| Formula | Space group | Case | Functional | Substitutional energy [eV] |
|---|---|---|---|---|
| Cu3AsS4 | Pmn21 | Pb substituting for Cu (site 1 of 2), 1 in 12 | PET-OMat-S (machine-learned potential) | 0.65 |